Simulation summary

| formula | case | theory | remark | ΔΔE_TS (covered − clean, each vs. gas phase) [eV] |
|---|---|---|---|---|
| CH$_{3}$CH(CH$_{3}$)OH* → CH$_{3}$CH(CH$_{2}$)OH* + H* on Ru(0001) with 3.1 nm⁻² of preadsorbed N,N'-dimethylacetamidinate | 1.59 nm² cell, Me-amd: N,N'-dimethylacetamidinate | RPBE//rev-vdW-DF2 | the barrier may be too high, as the path starts above the reactants' lowest state; it binds differently on the clean surface; the clean surface's cell may differ in width | 1.98 |